Formula & Space group & Case & Theory & Result \\
\hline
rock-salt CaO & - & O 1s core-level photoemission & HSE06 & core-level-to-VBM binding energy difference 525.99 eV \\
antifluorite Li2O & - & O 1s core-level photoemission & HSE06 & core-level-to-VBM binding energy difference 526.46 eV \\
mullite-type Bi2Fe4O9 & - & Bi 4f core-level photoemission, reference: bismuth, in space group 166 & r²SCAN & core-level-to-VBM binding energy difference 157.62 eV; shift in binding energy 0.62 eV; initial-state contribution to the core-level shift -0.54 eV; screening contribution to ΔEB 1.16 eV \\
ZrTiO4 & P2/c, No. 13 & O 1s core-level photoemission & HSE06 & core-level-to-VBM binding energy difference 526.28 eV \\
CuAu-ordered InGaP2 & P-4m2, No. 115 & In 3d core-level photoemission, reference: indium, in space group 139 & r²SCAN & core-level-to-VBM binding energy difference 443.81 eV; shift in binding energy -0.09 eV; initial-state contribution to the core-level shift -0.69 eV; screening contribution to ΔEB 0.60 eV \\
CoTiF6 & R-3 & Ti 2p3/2 core level & r²SCAN+U & core-level-to-VBM binding energy difference 459.90 eV \\
Pt2Sc2O7 & Fd-3m, No. 227 & Pt 4f core-level photoemission, reference: platinum, in space group 225 & r²SCAN & core-level-to-VBM binding energy difference 73.30 eV; shift in binding energy 2.23 eV; initial-state contribution to the core-level shift 0.71 eV; screening contribution to ΔEB 1.51 eV \\
YScO3 & Ibca, No. 73 & Y 3d5/2 core-level photoemission & HSE06 & core-level-to-VBM binding energy difference 152.64 eV \\